ordered Sn0.25Si0.75O2 (space group P-4m2, no. 115) / r2SCAN (remark: doubtful) / harmonic mean of the directional hole effective masses: 2.341 m_e
ordered Sn0.25Ge0.75O2 (space group P2, no. 3) / optB88-vdW (remark: doubtful) / harmonic mean of the directional hole effective masses: 0.671 m_e
YIn4N5 (space group I4/m, no. 87), -0.75% biaxial strain in the (001) plane / PBEsol / harmonic mean of the directional hole effective masses: 0.578 m_e / E_strain: 1.603 meV per atom / direction-averaged in-plane stress σip (positive for tension): -2.535 GPa
Zr2N2S (space group P63/mmc) / r2SCAN / harmonic mean of the directional hole effective masses: 0.479 m_e